Relaxed structures from a DFT study of C on Si's site near the interface of SiO2 on the polar faces of 4H-SiC

They can include metastable forms and reference structures, such as a clean host or a free molecule. Learned potentials proposed many of the starting structures, and made any amorphous part.

A periodic cell (C92H8O63Si119, charge -2), relaxed in HSE06:
282
Lattice="11.0972 0 0 -0.4268 11.089 0 -0.8096 0.6209 25.9901" pbc="T T T"
C 4.051 4.621 0.555
C 4.933 1.635 0.692
C 9.972 3.083 0.746
C 9.21 6.084 0.745
C 6.131 6.85 0.744
C 3.168 7.634 0.692
C 8.299 9.035 0.689
C 10.857 0.16 0.814
C 7.959 0.987 0.808
C 1.883 2.398 0.775
C 7.027 3.889 0.799
C 1.039 5.355 0.768
C 5.314 9.807 0.819
C 2.318 10.579 0.808
C 0.214 8.326 0.862
Si 2.702 5.839 1.202
Si 3.614 2.899 1.262
Si 0.593 3.679 1.259
Si 5.727 5.113 1.317
Si 7.862 7.332 1.293
Si 7.056 10.302 1.3
Si 1.453 0.695 1.411
Si 6.611 2.167 1.368
Si 8.748 4.325 1.359
Si -0.138 6.551 1.381
Si 4.871 8.08 1.37
Si 1.907 8.839 1.397
Si 9.994 9.53 1.381
Si 4.042 11.043 1.386
Si 9.635 1.417 1.492
C 3.62 2.901 3.193
C 0.615 3.619 3.236
C 5.733 5.111 3.226
C 2.788 5.859 3.185
C 7.888 7.317 3.211
C 7.041 10.301 3.225
C 1.475 0.682 3.296
C 6.598 2.154 3.265
C 8.739 4.375 3.258
C -0.231 6.593 3.282
C 4.886 8.076 3.257
C 1.916 8.817 3.281
C 10.003 9.54 3.278
C 4.042 11.038 3.273
C 9.608 1.41 3.351
Si 2.328 4.139 3.81
Si 7.448 5.599 3.843
Si 1.498 7.068 3.85
Si 6.606 8.567 3.838
Si 6.182 0.428 3.87
Si 3.188 1.186 3.87
Si 0.213 1.927 3.912
Si 8.308 2.65 3.884
Si 5.311 3.389 3.854
Si 10.457 4.856 3.863
Si 4.457 6.343 3.852
Si 9.589 7.811 3.872
Si 3.616 9.31 3.889
Si 0.62 10.039 3.891
Si 8.734 10.77 3.897
C 2.342 4.128 5.745
C 6.173 0.42 5.772
C 3.188 1.175 5.782
C 0.203 1.906 5.807
C 8.297 2.643 5.78
C 5.313 3.385 5.764
C 10.444 4.856 5.769
C 7.445 5.603 5.753
C 4.463 6.349 5.762
C 1.491 7.078 5.762
C 9.582 7.815 5.776
C 6.597 8.564 5.75
C 3.613 9.307 5.789
C 0.622 10.036 5.795
C 8.726 10.764 5.792
Si 1.48 0.677 6.403
Si 9.581 1.405 6.38
Si 6.588 2.143 6.377
Si 3.61 2.899 6.388
Si 0.639 3.636 6.374
Si 8.732 4.37 6.365
Si 5.735 5.116 6.365
Si 2.762 5.846 6.379
Si -0.219 6.583 6.361
Si 7.869 7.331 6.362
Si 4.892 8.069 6.38
Si 1.906 8.801 6.391
Si 10.008 9.537 6.396
Si 7.02 10.28 6.394
Si 4.04 11.031 6.398
C 7.86 7.335 8.249
C 1.476 0.675 8.305
C 9.573 1.396 8.265
C 6.579 2.129 8.271
C 3.611 2.89 8.298
C 0.641 3.633 8.267
C 8.729 4.362 8.258
C 5.727 5.114 8.258
C 2.757 5.845 8.291
C -0.216 6.586 8.252
C 4.886 8.069 8.284
C 1.904 8.8 8.292
C 10.007 9.539 8.292
C 7.012 10.282 8.298
C 4.033 11.025 8.303
Si 10.037 3.11 8.848
Si 6.99 3.86 8.838
Si 9.16 6.117 8.825
Si 7.872 0.921 8.916
Si 4.879 1.656 8.943
Si 1.905 2.406 8.925
Si 4.031 4.612 8.919
Si 1.049 5.35 8.908
Si 6.162 6.834 8.892
Si 3.186 7.568 8.918
Si 0.193 8.303 8.9
Si 8.293 9.049 8.904
Si 5.306 9.788 8.928
Si 2.328 10.527 8.918
Si -0.669 11.27 8.907
C 10.045 3.093 10.716
C 6.976 3.847 10.695
C 9.155 6.121 10.679
C 7.87 0.923 10.835
C 1.9 2.411 10.839
C 4.031 4.609 10.834
C 1.044 5.343 10.826
C 6.158 6.83 10.795
C 3.185 7.568 10.831
C 0.186 8.296 10.798
C 8.287 9.046 10.806
C 5.302 9.785 10.839
C 2.32 10.525 10.813
C -0.676 11.275 10.806
C 4.872 1.651 10.88
Si 8.725 4.354 11.094
Si 1.463 0.676 11.41
Si 5.764 5.092 11.392
Si -0.265 6.561 11.396
Si 7.875 7.299 11.388
Si 1.889 8.799 11.42
Si 10.004 9.543 11.396
Si 7.012 10.281 11.446
Si 9.579 1.425 11.456
Si 6.598 2.164 11.455
Si 3.592 2.902 11.505
Si 0.595 3.621 11.457
Si 2.755 5.843 11.456
Si 4.893 8.06 11.467
Si 4.012 10.999 11.486
C 8.728 4.335 12.82
C 1.462 0.675 13.271
C 5.806 5.078 13.276
C -0.296 6.527 13.3
C 7.89 7.265 13.286
C 1.866 8.793 13.297
C 10.003 9.554 13.269
C 7.006 10.278 13.34
C 9.569 1.447 13.44
C 6.609 2.175 13.392
C 0.549 3.621 13.414
C 2.771 5.855 13.365
C 4.906 8.051 13.414
C 4.004 10.977 13.414
C 3.567 2.919 13.476
Si 10.182 4.788 13.846
Si 7.627 5.432 13.795
Si 9.584 7.809 13.845
Si 8.344 2.878 13.878
Si 4.541 6.293 13.926
Si 1.408 7.069 13.896
Si 0.604 10.042 13.884
Si 8.716 10.767 13.94
Si 6.153 0.428 13.976
Si 3.143 1.143 13.973
Si 0.21 1.869 13.997
Si 5.336 3.412 13.967
Si 2.227 4.194 14.049
Si 6.652 8.521 13.963
Si 3.541 9.21 14.041
C 8.709 4.403 15.137
H 1.248 7.143 15.343
O 9.528 7.931 15.477
O 0.646 10.205 15.53
O 6.03 0.444 15.592
O 2.923 1.016 15.604
O 5.496 3.627 15.598
O 4.768 6.153 15.556
O 6.977 8.546 15.595
O 8.722 10.492 15.571
O 0.404 1.65 15.659
O 1.949 4.484 15.664
O 3.306 8.929 15.659
Si 8.472 8.981 16.134
Si 1.497 0.531 16.228
H 8.692 4.443 16.223
Si 5.15 4.905 16.526
H 10.333 1.77 17.094
Si 2.358 5.123 17.106
O 2.416 6.738 17.093
Si 3.043 8.236 17.119
Si 6.159 0.75 17.161
O 7.391 1.77 17.346
O 3.836 4.549 17.394
O 4.819 1.464 17.742
O 6.218 5.275 17.67
O 8.726 8.895 17.701
O 4.492 8.183 17.815
O 1.17 11.466 17.829
O 9.954 1.521 17.945
O 6.005 10.402 17.869
O 2.032 9.08 18.059
O 1.465 4.596 18.343
Si 8.548 2.119 18.422
O 8.649 3.738 18.566
O 8.887 6.424 18.727
Si 5.531 9.07 18.664
Si 8.348 7.939 18.947
Si 1.426 10.292 18.951
Si 4.477 2.213 19.149
O 6.74 8.073 19.051
O 2.921 2.621 19.295
Si 5.813 5.027 19.265
O 5.417 3.475 19.406
Si 8.628 5.033 19.544
Si 1.803 3.717 19.687
H 4.754 5.921 19.719
O 0.029 9.963 19.68
O 8.119 1.378 19.785
O 4.818 9.556 20.008
O 0.441 3.01 20.185
O 7.144 5.225 20.152
O 2.461 10.636 20.159
O 4.89 1.151 20.273
O 9.03 8.513 20.273
O 9.704 4.808 20.711
Si 4.003 10.762 20.698
Si 10.049 9.626 20.844
O 2.33 4.66 20.918
Si 8.596 1.083 21.306
Si -0.599 3.535 21.346
O 9.175 10.893 21.299
O 9.493 2.358 21.724
O 0.857 6.583 21.884
O -0.29 8.947 22.103
O 7.257 0.852 22.176
O 4.421 10.687 22.241
Si 1.547 5.158 22.269
O 0.353 4.086 22.537
Si 0.15 7.619 22.887
Si 5.6 11.421 23.127
O 9.952 6.769 23.545
O 2.439 5.406 23.581
O 5.237 1.449 23.962
O 7.947 4.177 23.986
O 1.142 7.894 24.106
O 4.11 3.658 24.248
O 6.158 10.397 24.199
O 4.961 5.986 24.338
O 3.891 8.208 24.313
O 8.548 10.77 24.344
O 2.636 1.567 24.404
O 9.821 2.243 24.401
C 9.153 7.261 24.447
O 6.634 8.107 24.373
O 8.948 8.492 24.421
O 2.29 10.108 24.374
O -0.044 11.336 24.395
Si 3.629 5.115 24.668
Si 4.09 2.172 24.806
Si 2.416 8.574 24.849
Si 7.473 9.566 24.783
Si 10.02 0.742 24.935
Si 5.248 7.487 24.87
Si 8.568 3.176 24.962
Si 1.455 11.343 24.956
O 8.686 6.432 25.296
O 7.479 1.915 25.432
H 1.022 2.985 25.669
H 6.293 4.491 25.689
H 4.497 10.427 25.715
H -0.554 8.97 25.763

A periodic cell (C92H8O63Si119), relaxed in HSE06:
282
Lattice="11.0972 0 0 -0.4268 11.089 0 -0.8096 0.6209 25.9901" pbc="T T T"
C 4.062 4.634 0.515
C 3.193 7.637 0.64
C 4.942 1.635 0.658
C 10.005 3.021 0.747
C 6.178 6.85 0.717
C 8.288 9.034 0.72
C 10.864 0.113 0.778
C 7.959 0.986 0.79
C 1.894 2.388 0.757
C 7.041 3.878 0.766
C 0.956 5.351 0.759
C 9.266 6.065 0.789
C 0.204 8.298 0.838
C 5.321 9.811 0.812
C 2.328 10.573 0.779
Si 3.634 2.895 1.243
Si 2.778 5.866 1.181
Si 0.576 3.563 1.334
Si 8.765 4.288 1.323
Si 5.754 5.113 1.297
Si 7.881 7.321 1.33
Si 7.043 10.311 1.332
Si 1.461 0.669 1.392
Si 6.613 2.162 1.358
Si 4.904 8.082 1.354
Si 1.92 8.837 1.364
Si 9.992 9.517 1.395
Si 4.049 11.046 1.375
Si 9.639 1.364 1.491
Si -0.201 6.618 1.52
C 2.76 5.848 3.126
C 6.604 2.15 3.245
C 3.629 2.899 3.167
C 0.626 3.624 3.23
C 8.75 4.365 3.225
C 5.739 5.107 3.196
C 7.899 7.311 3.22
C 4.893 8.069 3.231
C 1.922 8.811 3.247
C 7.044 10.3 3.23
C 1.479 0.675 3.269
C 9.615 1.391 3.336
C -0.211 6.583 3.334
C 10.011 9.527 3.274
C 4.048 11.038 3.253
Si 5.32 3.384 3.846
Si 2.346 4.126 3.813
Si 7.454 5.588 3.842
Si 4.464 6.337 3.827
Si 6.609 8.563 3.847
Si 6.183 0.429 3.874
Si 3.195 1.181 3.862
Si 0.217 1.906 3.913
Si 8.312 2.639 3.877
Si 10.448 4.839 3.888
Si 1.518 7.08 3.87
Si 9.586 7.816 3.907
Si 3.624 9.31 3.877
Si 0.63 10.034 3.89
Si 8.738 10.759 3.911
C 5.32 3.381 5.744
C 2.35 4.128 5.726
C 7.453 5.595 5.738
C 4.462 6.342 5.729
C 6.602 8.559 5.742
C 6.179 0.418 5.762
C 3.194 1.174 5.762
C 0.212 1.905 5.789
C 8.306 2.638 5.762
C 10.451 4.849 5.766
C 1.506 7.076 5.756
C 9.591 7.811 5.781
C 3.62 9.305 5.767
C 0.632 10.032 5.781
C 8.735 10.758 5.787
Si 1.49 0.674 6.403
Si 9.588 1.402 6.381
Si 6.596 2.14 6.375
Si 3.62 2.895 6.385
Si 0.649 3.631 6.379
Si 8.736 4.362 6.37
Si 5.74 5.111 6.357
Si 2.773 5.843 6.384
Si -0.208 6.579 6.371
Si 7.872 7.324 6.367
Si 4.895 8.065 6.374
Si 1.919 8.802 6.395
Si 10.019 9.536 6.406
Si 7.025 10.277 6.399
Si 4.047 11.029 6.395
C 8.738 4.36 8.247
C 5.734 5.114 8.24
C -0.204 6.583 8.245
C 7.869 7.333 8.24
C 1.486 0.674 8.291
C 9.584 1.395 8.254
C 6.589 2.129 8.258
C 3.62 2.889 8.283
C 0.652 3.631 8.256
C 2.767 5.843 8.279
C 4.894 8.065 8.267
C 1.915 8.8 8.282
C 10.019 9.538 8.286
C 7.021 10.281 8.288
C 4.042 11.024 8.289
Si 10.047 3.108 8.847
Si 6.999 3.86 8.834
Si 9.17 6.116 8.825
Si 7.881 0.921 8.914
Si 4.89 1.655 8.939
Si 1.917 2.405 8.924
Si 4.042 4.61 8.917
Si 1.06 5.348 8.91
Si 6.171 6.832 8.889
Si 3.196 7.567 8.917
Si 0.205 8.303 8.902
Si 8.303 9.048 8.904
Si 5.315 9.786 8.923
Si 2.338 10.527 8.916
Si -0.658 11.271 8.908
C 10.057 3.095 10.706
C 6.987 3.85 10.683
C 9.167 6.122 10.671
C 7.882 0.924 10.823
C 1.912 2.412 10.827
C 4.043 4.61 10.821
C 1.056 5.344 10.817
C 6.17 6.831 10.784
C 3.197 7.569 10.82
C 0.198 8.296 10.789
C 8.299 9.047 10.797
C 5.313 9.786 10.826
C 2.331 10.526 10.802
C -0.665 11.277 10.797
C 4.884 1.653 10.866
Si 8.736 4.355 11.09
Si 1.475 0.678 11.406
Si 6.609 2.166 11.449
Si 5.776 5.094 11.387
Si -0.253 6.562 11.395
Si 7.886 7.3 11.386
Si 1.901 8.801 11.416
Si 10.017 9.544 11.393
Si 7.023 10.282 11.44
Si 9.59 1.427 11.453
Si 3.604 2.903 11.5
Si 0.607 3.623 11.455
Si 2.768 5.844 11.452
Si 4.905 8.061 11.464
Si 4.025 11 11.48
C 8.741 4.338 12.813
C 1.476 0.679 13.262
C 5.82 5.082 13.266
C -0.283 6.531 13.293
C 7.903 7.268 13.28
C 1.879 8.796 13.289
C 10.017 9.558 13.26
C 7.02 10.281 13.329
C 9.583 1.452 13.427
C 6.622 2.179 13.379
C 0.564 3.625 13.405
C 2.785 5.858 13.355
C 4.92 8.055 13.404
C 4.019 10.981 13.402
C 3.582 2.922 13.461
Si 10.195 4.791 13.841
Si 7.64 5.435 13.789
Si 9.598 7.813 13.841
Si 8.357 2.881 13.871
Si 4.556 6.297 13.92
Si 1.422 7.072 13.89
Si 0.618 10.046 13.879
Si 8.73 10.773 13.929
Si 6.168 0.432 13.967
Si 3.16 1.147 13.962
Si 0.224 1.873 13.99
Si 5.349 3.415 13.958
Si 2.244 4.197 14.041
Si 6.666 8.525 13.958
Si 3.555 9.215 14.031
C 8.722 4.406 15.13
H 1.262 7.144 15.337
O 4.787 6.158 15.547
O 9.542 7.94 15.471
O 0.666 10.213 15.523
O 6.048 0.457 15.582
O 2.944 1.026 15.591
O 0.42 1.656 15.649
O 5.51 3.629 15.588
O 6.994 8.557 15.587
O 3.32 8.938 15.647
O 8.737 10.506 15.559
O 1.976 4.487 15.655
Si 8.489 8.996 16.124
Si 1.519 0.542 16.214
H 8.704 4.446 16.215
Si 5.173 4.91 16.517
Si 6.192 0.762 17.148
H 10.369 1.767 17.096
Si 2.385 5.133 17.093
O 2.436 6.748 17.083
Si 3.064 8.245 17.106
O 7.42 1.789 17.331
O 3.862 4.56 17.393
O 4.855 1.468 17.748
O 6.248 5.276 17.657
O 8.749 8.927 17.691
O 4.517 8.193 17.795
O 1.202 11.487 17.816
O 6.044 10.415 17.856
O 9.985 1.537 17.95
O 2.059 9.091 18.053
O 1.492 4.604 18.332
Si 8.577 2.146 18.401
O 8.69 3.763 18.556
Si 5.56 9.079 18.636
O 8.922 6.46 18.719
Si 8.372 7.97 18.933
Si 1.457 10.312 18.929
O 6.764 8.083 19.04
Si 4.515 2.227 19.146
O 2.955 2.623 19.293
Si 5.845 5.042 19.251
O 5.449 3.49 19.415
Si 8.66 5.066 19.52
Si 1.843 3.725 19.663
H 4.789 5.94 19.709
O 0.054 10.003 19.662
O 8.136 1.414 19.774
O 4.846 9.566 19.984
O 7.179 5.241 20.14
O 0.482 3.033 20.192
O 2.486 10.649 20.152
O 4.921 1.17 20.287
O 9.042 8.564 20.265
O 9.744 4.86 20.692
Si 4.033 10.769 20.664
Si 10.066 9.677 20.809
O 2.38 4.672 20.899
Si 8.636 1.137 21.28
Si -0.566 3.587 21.319
O 9.216 10.949 21.311
O 9.509 2.425 21.713
O 0.923 6.632 21.834
O -0.264 9.003 22.083
O 7.317 0.894 22.2
Si 1.595 5.194 22.221
O 4.476 10.675 22.215
O 0.378 4.156 22.527
Si 0.259 7.698 22.818
Si 5.597 11.499 23.066
O 2.481 5.471 23.548
O 9.996 6.99 23.562
O 5.204 1.53 23.859
O 1.267 7.979 24.025
O 8.242 4.33 24.12
O 4.135 3.703 24.236
O 9.723 2.032 24.322
O 5.031 6.023 24.308
O 4.019 8.277 24.3
O 6.134 10.571 24.262
O 2.605 1.627 24.396
O 6.758 8.197 24.36
O 2.422 10.179 24.372
O 8.717 10.373 24.365
O -0.003 11.247 24.365
Si 3.673 5.168 24.617
Si 4.081 2.209 24.765
C 9.892 6.57 24.768
Si 5.354 7.513 24.842
Si 2.529 8.634 24.798
Si 7.323 9.68 24.853
Si 1.494 11.358 24.929
Si 9.618 11.66 24.9
Si 8.633 3.111 24.964
O -0.153 6.031 25.286
O 8.776 6.829 25.333
O 7.45 1.933 25.406
H 1.015 2.987 25.652
H 6.291 4.476 25.658
H -0.625 8.902 25.734
H 4.513 10.454 25.71

A periodic cell (C91H8O63Si120), relaxed in r2SCAN:
282
Lattice="11.0972 0 0 -0.4268 11.089 0 -0.8096 0.6209 25.9901" pbc="T T T"
C 4.06 4.594 0.553
C 6.172 6.874 0.622
C 3.199 7.646 0.623
C 8.351 9.114 0.587
C 7.989 1.148 0.694
C 4.957 1.639 0.701
C 5.34 9.846 0.743
C 2.336 10.596 0.748
C 10.884 0.276 0.769
C 1.911 2.44 0.767
C 9.993 3.215 0.811
C 7.036 3.94 0.811
C 0.216 8.38 0.803
C 9.207 6.132 0.924
C 1.067 5.412 1.086
Si 2.844 5.895 1.203
Si 7.085 10.39 1.181
Si 3.647 2.898 1.291
Si 0.604 3.638 1.349
Si 5.75 5.159 1.296
Si 7.871 7.409 1.259
Si 4.917 8.113 1.282
Si 1.927 8.86 1.343
Si 10.021 9.62 1.329
Si 1.488 0.72 1.391
Si 6.614 2.222 1.375
Si -0.227 6.694 1.446
Si 4.059 11.054 1.37
Si 9.647 1.496 1.47
Si 8.729 4.404 1.452
C 7.06 10.367 3.142
C 3.636 2.926 3.2
C 5.741 5.16 3.201
C 2.774 5.884 3.18
C 7.888 7.383 3.183
C 4.905 8.112 3.189
C 1.932 8.849 3.236
C 10.021 9.596 3.229
C 4.055 11.063 3.248
C 1.496 0.719 3.27
C 9.611 1.463 3.318
C 6.612 2.201 3.257
C 0.637 3.677 3.269
C 8.737 4.419 3.309
C -0.188 6.648 3.331
Si 2.361 4.159 3.846
Si 4.49 6.396 3.835
Si 6.614 8.629 3.805
Si 6.195 0.468 3.852
Si 3.208 1.207 3.878
Si 0.22 1.939 3.914
Si 8.31 2.689 3.912
Si 5.328 3.43 3.861
Si 10.455 4.911 3.904
Si 7.448 5.663 3.856
Si 1.518 7.13 3.88
Si 9.587 7.879 3.866
Si 3.633 9.34 3.866
Si 0.638 10.074 3.876
Si 8.742 10.816 3.872
C 4.466 6.384 5.739
C 6.601 8.609 5.721
C 6.184 0.453 5.752
C 3.2 1.204 5.776
C 0.212 1.941 5.795
C 8.306 2.673 5.788
C 5.324 3.42 5.76
C 2.353 4.16 5.753
C 10.455 4.893 5.784
C 7.448 5.647 5.752
C 1.509 7.115 5.77
C 9.59 7.855 5.762
C 3.622 9.337 5.764
C 0.633 10.067 5.775
C 8.734 10.801 5.765
Si 1.492 0.705 6.41
Si 9.586 1.435 6.392
Si 6.596 2.171 6.389
Si 3.625 2.925 6.404
Si 0.647 3.667 6.396
Si 8.733 4.404 6.382
Si 5.742 5.149 6.375
Si 2.775 5.882 6.399
Si -0.21 6.624 6.378
Si 7.871 7.374 6.366
Si 4.9 8.108 6.378
Si 1.921 8.839 6.402
Si 10.018 9.576 6.397
Si 7.028 10.316 6.393
Si 4.053 11.057 6.4
C 7.866 7.365 8.245
C 1.481 0.7 8.301
C 9.581 1.42 8.266
C 6.584 2.154 8.273
C 3.617 2.914 8.302
C 0.646 3.658 8.273
C 8.732 4.389 8.26
C 5.73 5.141 8.258
C 2.764 5.87 8.295
C -0.212 6.615 8.257
C 4.893 8.093 8.275
C 1.912 8.828 8.291
C 10.014 9.567 8.286
C 7.02 10.309 8.291
C 4.041 11.048 8.298
Si 9.163 6.143 8.841
Si 7.877 0.944 8.929
Si 1.911 2.428 8.941
Si 10.039 3.135 8.866
Si 6.994 3.884 8.855
Si 4.036 4.635 8.938
Si 1.053 5.376 8.925
Si 6.168 6.86 8.904
Si 3.192 7.595 8.931
Si 0.199 8.332 8.914
Si 8.299 9.075 8.915
Si 5.314 9.811 8.936
Si 2.334 10.552 8.929
Si -0.663 11.295 8.922
Si 4.885 1.677 8.957
C 10.044 3.112 10.728
C 6.978 3.865 10.707
C 9.156 6.136 10.691
C 7.873 0.939 10.843
C 1.902 2.427 10.847
C 4.033 4.626 10.845
C 1.046 5.361 10.835
C 6.162 6.847 10.802
C 3.189 7.585 10.838
C 0.188 8.315 10.805
C 8.291 9.063 10.811
C 5.305 9.8 10.843
C 2.321 10.542 10.817
C -0.674 11.292 10.815
C 4.874 1.667 10.887
Si 8.726 4.371 11.127
Si 1.466 0.692 11.43
Si 5.765 5.109 11.415
Si -0.263 6.578 11.416
Si 7.877 7.316 11.408
Si 1.891 8.816 11.438
Si 10.006 9.56 11.418
Si 9.58 1.439 11.477
Si 6.6 2.177 11.476
Si 3.593 2.915 11.524
Si 0.596 3.637 11.475
Si 2.757 5.859 11.478
Si 4.896 8.075 11.486
Si 7.016 10.294 11.464
Si 4.013 11.011 11.499
C 8.726 4.344 12.851
C 1.462 0.683 13.287
C 5.803 5.085 13.298
C -0.296 6.54 13.317
C 7.89 7.277 13.303
C 1.867 8.802 13.313
C 10.002 9.565 13.288
C 6.606 2.177 13.413
C 0.549 3.629 13.426
C 2.768 5.863 13.386
C 4.906 8.056 13.43
C 7.008 10.282 13.354
C 4 10.982 13.418
C 9.569 1.454 13.462
C 3.567 2.924 13.489
Si 7.624 5.445 13.828
Si 8.343 2.884 13.913
Si 10.183 4.799 13.877
Si 1.407 7.08 13.921
Si 9.585 7.82 13.871
Si 0.604 10.049 13.904
Si 6.147 0.422 13.988
Si 3.145 1.147 13.994
Si 0.211 1.877 14.019
Si 5.333 3.413 13.99
Si 4.537 6.299 13.956
Si 6.649 8.526 13.988
Si 8.714 10.774 13.972
Si 2.225 4.197 14.07
Si 3.542 9.213 14.064
C 8.709 4.414 15.178
H 1.242 7.158 15.367
O 9.527 7.937 15.502
O 0.648 10.204 15.549
O 5.989 0.38 15.598
O 2.928 1.016 15.626
O 5.49 3.612 15.622
O 4.754 6.146 15.587
O 6.969 8.543 15.62
O 8.713 10.493 15.605
O 0.408 1.655 15.68
O 1.935 4.464 15.683
O 3.314 8.904 15.68
Si 8.464 8.978 16.172
Si 1.499 0.531 16.254
H 8.689 4.452 16.265
Si 5.132 4.888 16.554
H 10.327 1.715 17.099
Si 2.338 5.086 17.138
O 2.393 6.702 17.124
Si 3.038 8.196 17.136
Si 6.143 0.664 17.167
O 7.363 1.701 17.321
O 3.82 4.513 17.42
O 6.198 5.251 17.705
O 8.714 8.863 17.74
O 4.804 1.348 17.785
O 4.484 8.114 17.844
O 9.934 1.432 17.936
O 6.026 10.319 17.867
O 1.155 11.453 17.853
O 2.029 9.058 18.059
Si 8.521 2.021 18.4
O 1.444 4.531 18.369
O 8.594 3.641 18.557
O 8.848 6.34 18.693
Si 5.533 9.004 18.681
Si 8.345 7.864 18.96
Si 1.401 10.255 18.952
O 6.737 8.009 19.099
Si 4.459 2.132 19.169
O 2.891 2.51 19.262
Si 5.777 4.968 19.289
O 5.388 3.409 19.412
Si 8.583 4.953 19.509
Si 1.764 3.586 19.67
O -0.001 9.912 19.666
O 8.091 1.24 19.755
H 4.718 5.853 19.767
O 4.818 9.523 20.021
O 0.382 2.866 20.131
O 7.119 5.151 20.174
O 2.427 10.587 20.178
O 4.86 1.109 20.346
O 9.067 8.374 20.299
O 9.659 4.696 20.675
Si 3.965 10.702 20.705
Si 10.073 9.508 20.858
O 2.298 4.447 20.964
Si 8.564 0.929 21.27
Si -0.672 3.396 21.27
O 9.16 10.761 21.328
O 9.402 2.244 21.729
O 0.936 6.445 21.897
O -0.187 8.857 22.089
O 7.216 0.693 22.155
Si 1.46 4.961 22.269
O 4.341 10.582 22.276
O 0.229 3.932 22.498
Si 0.075 7.446 22.845
Si 5.61 11.177 23.104
O 9.794 6.659 23.195
O 2.219 5.001 23.703
O 6.267 9.972 23.996
O 5.39 1.157 24.147
O 1.115 7.666 24.123
O 8.605 8.571 24.09
O 8.231 4.902 24.246
O 4.647 5.922 24.186
Si 8.449 6.807 24.153
O 6.782 7.066 24.175
O 2.787 1.472 24.347
O 4.281 3.542 24.267
O 3.971 8.256 24.264
O 2.095 9.995 24.274
O 8.526 11.16 24.303
O -0.025 11.623 24.334
O 9.812 2.587 24.416
Si 3.52 4.912 24.651
Si 5.267 7.298 24.725
Si 2.408 8.479 24.728
Si 7.751 9.785 24.678
Si 4.223 2.05 24.818
Si 10.071 1.055 24.896
Si 1.463 11.337 24.881
Si 8.633 3.557 25.032
O 7.422 2.358 25.329
H 4.469 10.449 25.641
H 1.054 3.049 25.659
H 6.272 4.554 25.706
O 9.142 6.744 25.666
H -0.616 8.925 25.699
